DFT results

Calculations on the (211) surface of cubic LaAlO3 [Pm-3m] with the study of adsorption in HSE06+D4 (starting from r2SCAN's structures) yield a ΔE_ads of F (HSE06-D4) of 0.229 eV.